Formula	Case	Theory	Remark	Result
amorphous SiO₂ with 1.4 free OH groups per square nanometre	ligand transfer O* + COF2 → O-COF* + F*, which hands F to a top Si atom (originally bonded to 4 O), in-plane supercell area: 1.45 nm2	r²SCAN+rVV10	one patch of a glass that a learned potential made; the site is in a strained three-membered ring; the surface is metastable, as it has a lower form	change in zero-point energy from the adsorbed state to the transition state -0.02 eV; ΔZPE of the transition state relative to the separated reactants 0.00 eV; zero-point correction to the adsorption energy before reaction 0.03 eV; difference in zero-point vibrational energy between the product and the separated reactants 0.05 eV
otherwise clean InN(10-10)	reaction CH3* + H* → CH4(g) (recombinative desorption) at two bonded surface atoms (In-CH3 and N-H), 1.61 nm² cell	r²SCAN+rVV10	-	ZPE correction to Ea -0.15 eV; zero-point energy correction to the reaction energy to the separated products -0.06 eV
H-Ge(110) surface with each top Ge atom singly terminated	etch step (*Ge)(*GeH)2Ge• + PF5(g) → (*Ge)(*GeH)2GeF + PF4(g) (the dangling bond taking F from PF5), lateral cell size: 1.36 nm²	r²SCAN+rVV10	a state is metallic, and so sensitive to the k-mesh	vibrational zero-point correction to ΔE‡ with respect to the pre-reaction adsorption complex -0.03 eV; ZPE correction to the reactant adsorption energy -0.02 eV
F-Si(110) surface with each top Si atom singly terminated	etch step (*Si)(*SiF)2SiF + H2O(g) → (*Si)(*SiF)2Si(OH) + HF(g) (H2O replacing F), lateral cell size: 1.25 nm²	r²SCAN+rVV10	-	vibrational zero-point correction to ΔE‡ with respect to the pre-reaction adsorption complex -0.02 eV; ΔZPE (separated reactants → TS) 0.05 eV; ZPE correction to the reactant adsorption energy 0.07 eV; zero-point energy correction to the reaction energy from separated reactants to separated products -0.02 eV